[OFR2] ordered NaSe0.5S0.5 (#186) (remark: doubtful): directional harmonic mean hole mass ⟨1/m_h*⟩⁻¹ = 0.778 m_0
[DFT-PBEsol] BaO3Pd (#148) (remark: doubtful: two programs disagree under PBEsol): directional harmonic mean hole mass ⟨1/m_h*⟩⁻¹ = 3.199 m_0
[DFT-PBEsol] MgBe3S2Te2 (R3m): directional harmonic mean hole mass ⟨1/m_h*⟩⁻¹ = 0.394 m_0, Voigt–Reuss–Hill shear modulus = 26.82 GPa, VRH Young's modulus = 70.22 GPa, C11 = 105.4 GPa, C12 = 35.93 GPa
[DFT-PBEsol] CaSe3Sn2 (#164): directional harmonic mean hole mass ⟨1/m_h*⟩⁻¹ = 0.142 m_0
[DFT-r2SCAN] ordered Ti2Ni2InSb0.5As0.5 (#82): directional harmonic mean hole mass ⟨1/m_h*⟩⁻¹ = 0.895 m_0
[r2SCAN+D3(BJ)] arsenic oxychloride (#129): directional harmonic mean hole mass ⟨1/m_h*⟩⁻¹ = 0.821 m_0
[DFT-PBEsol] Be4HgSTe4 (#160): directional harmonic mean hole mass ⟨1/m_h*⟩⁻¹ = 0.295 m_0, Voigt–Reuss–Hill shear modulus = 29.49 GPa, VRH Young's modulus = 75.61 GPa, C11 = 93.87 GPa, C12 = 36.32 GPa
[DFT-PBEsol] AlCd2LiS4 (#121): directional harmonic mean hole mass ⟨1/m_h*⟩⁻¹ = 0.506 m_0, Voigt–Reuss–Hill shear modulus = 19.15 GPa, VRH Young's modulus = 51.21 GPa, C11 = 69.52 GPa, C12 = 41.81 GPa
[SCAN] KRb3Mg4Bi4 (I4mm) (remark: doubtful): directional harmonic mean hole mass ⟨1/m_h*⟩⁻¹ = 0.407 m_0
[DFT-r2SCAN] Au3TeSe3Br (R3m): directional harmonic mean hole mass ⟨1/m_h*⟩⁻¹ = 1.019 m_0
[DFT-PBEsol] AlCaO6SrTa (#216) (remark: doubtful): directional harmonic mean hole mass ⟨1/m_h*⟩⁻¹ = 1.125 m_0
[r2SCAN+D3(BJ)-ATM] ordered CdSn0.5Si0.5As2 (#82): directional harmonic mean hole mass ⟨1/m_h*⟩⁻¹ = 0.124 m_0